First-principles data

- Ba2CuGeSi2 [Fmmm], neutral Ge-on-Si antisite, 24-atom cell: HISS density of electronic states g(E) within roughly 0.4 eV on either side of the Fermi level 0.188 states/eV per atom
- Mg3Ag4Al [R-3m], Cd substituting for Al, 1 in 4: r2SCAN-L density of electronic states g(E) within roughly 0.4 eV on either side of the Fermi level 0.270 states/eV per atom
- MgSc2Au [P4/mmm], Ag substituting for Mg, 25% Ag: DFT-PBEsol density of electronic states g(E) within roughly 0.4 eV on either side of the Fermi level 0.786 states/eV per atom
- Mg7In [Fm-3m], Pb substituting for In, 1 in 8: BEEF-vdW density of electronic states g(E) within roughly 0.4 eV on either side of the Fermi level 0.426 states/eV per atom
- Zr2VCo3 [R-3m], neutral vanadium-on-Zr antisite, 24-atom cell: PBEsol+SOC density of electronic states g(E) within roughly 0.4 eV on either side of the Fermi level 1.072 states/eV per atom, total spin magnetic moment of the cell 1.881 μB, maximum atom-resolved spin moment 1.207 μB, maximum on-site orbital magnetic moment (absolute value) 0.024 μB
- CaYSn2 [P4/mmm]: DFT-PBEsol density of electronic states g(E) within roughly 0.4 eV on either side of the Fermi level 0.599 states/eV per atom
- ordered Hf0.5Ti0.5Br3 [P-31m]: rVV10 density of electronic states g(E) within roughly 0.4 eV on either side of the Fermi level 0.551 states/eV per atom, spin polarization around the Fermi energy 42.78 %
- VMnRuZn [F-43m]: BEEF-vdW (remark: doubtful) density of electronic states g(E) within roughly 0.4 eV on either side of the Fermi level 0.727 states/eV per atom, spin polarization around the Fermi energy -61.47 %, maximum atom-resolved spin moment 2.614 μB
- Ba2CaReO6 [Fm-3m], Rb substituting for Ba, 1 in 8: r2SCAN+SOC density of electronic states g(E) within roughly 0.4 eV on either side of the Fermi level 0.387 states/eV per atom
- LaCuO3 [Imma]: DFT (r2SCAN) density of electronic states g(E) within roughly 0.4 eV on either side of the Fermi level 0.244 states/eV per atom
- La3InGa [Fmmm]: hybrid DFT (HSE06) density of electronic states g(E) within roughly 0.4 eV on either side of the Fermi level 0.663 states/eV per atom
- Ti3B4 [Immm]: mBEEF density of electronic states g(E) within roughly 0.4 eV on either side of the Fermi level 0.374 states/eV per atom